Computed values

| compound | symmetry | functional | remark | highest-frequency Γ mode without LO–TO splitting [cm⁻¹] |
|---|---|---|---|---|
| TiW4 | R-3m | EAM (force field) | without LO-TO splitting | 303 |